Cs3Au2Cl2Br3 (I4/mmm) / r2SCAN (remark: doubtful) / hole eff. mass (directional harmonic avg.): 2.246 mₑ
TiV2Mo (F-43m) / HSE06 / computed band gap Eg: 0.0 eV
PdAg3 (#139), in the Ag3Cu lattice / PBEsol (remark: without LO-TO splitting) / highest-frequency Γ mode without LO–TO splitting: 211 cm^-1
GaAlFe6Si4 (#139), uniaxial [001] strain of -1.5% / PET-MAD-S 1.6 (machine-learned potential) / ΔE vs. the undeformed cell: 2.175 meV atom⁻¹ / uniaxial tensile stress (negative in compression): -4.639 GPa
InLuN2 (#141) / PET-OMAD-S+D3(BJ) (machine-learned potential) / frequency of the lowest Γ-point optical mode (negative values denote imaginary frequencies): 135.2 cm^-1 / average lattice thermal conductivity at 300 K: 6.154 W/(m K) / κph(300 K) perpendicular to the c axis: 5.665 W/(m K) / lattice thermal conductivity κL along c at 300 K: 7.133 W/(m K) / mean κ_lat of the monoisotopic crystal at T = 300 K: 6.159 W/(m K)
rock salt strontium oxide, uniaxial [111] strain of -2.4% / M05 / computed band gap Eg: 6.0 eV; vs measured: unstrained SrO (Fm-3m): band gap = 5.7 eV
InPd3 (#221), uniaxial [110] strain of -1.6% / WC / average DOS within approximately ±0.2 eV of the Fermi level: 0.796 states/eV per atom / mean carrier speed at the Fermi energy: 3.588 10⁵ m/s / ΔE vs. the undeformed cell: 1.561 meV atom⁻¹ / uniaxial tensile stress (negative in compression): -2.095 GPa
Ba2CuZn (R3m) / PET-OMat-S (machine-learned potential) / VRH shear modulus G: 4.64 GPa / isotropic Young's modulus in the Voigt–Reuss–Hill (VRH) scheme: 11.77 GPa / elastic stiffness c11: 35.76 GPa / elastic stiffness c12: 16.02 GPa / elastic stiffness c13: 0.91 GPa / elastic stiffness c33: 5.02 GPa
SrAgO2 (P4/mmm), -0.8% uniaxial strain along [001] / HSE06 (remark: without LO-TO splitting) / highest-frequency Γ mode without LO–TO splitting: 555 cm^-1
W2NbMoC2 (#6) / PBEsol / room-temperature resistivity: 12 μΩ cm
CsIBr6 (#166) / r²SCAN+D3(BJ)-ATM (remark: doubtful) / conduction-band effective mass: 0.41 mₑ
Al4NPAs2 (#111), ε_biax = -2% in the (001) plane / PBEsol / frequency of the lowest Γ-point optical mode (negative values denote imaginary frequencies): 95.82 cm^-1
SnCdAsSb (#24) / LDA / formation energy from the elements: 0.0 eV atom⁻¹
SnSb2S2Te2 (#160), uniaxial [1-100] strain of +0.8% / rVV10 / mean atomic volume: 30 Å³/atom
In2Ag2SeSTe2 (#1) / PBEsol / bulk modulus B: 50 GPa
LiFeF6 (P312) / r2SCAN / mean atomic volume: 11 Å³/atom
ZrTiN2 (P-3m1) / r²SCAN+D3(BJ) / mean atomic volume: 11 Å³/atom
MnBa2O3 (#71) / r²SCAN+rVV10 / formation energy from the elements: -2.6 eV atom⁻¹
PbMg5Se6 (C2/m) / r²SCAN+rVV10 / mean atomic volume: 22 Å³/atom
zinc blende ZnS, uniaxial [001] strain of +1% / PBEsol+U+D3(BJ)-ATM / total (electronic + ionic) dielectric constant: 8; vs measured: unstrained ZnS (cubic, F-43m): static permittivity = 8.4
As2SSe2 (#12) / r²SCAN+D3(BJ) / unit cell dimension a: 13.71 Å / unit-cell edge length b: 3.670 Å / lattice constant c: 9.440 Å / crystallographic density Dx: 4.779 g/cc / ⟨dNN⟩: 2.393 Å / cell angle beta (conventional cell): 96.02 degrees
Zn3HgS4 (#8) / rMS-RPBEl / formation energy from the elements: -0.5 eV atom⁻¹
Mn4TiSc (#216), ε_biax = -1% in the (111) plane / PET-OMat-S (machine-learned potential) / mean atomic volume: 13 Å³/atom
CuCeGe (#194) / r2SCAN (remark: without LO-TO splitting) / highest-frequency Γ mode without LO–TO splitting: 216 cm^-1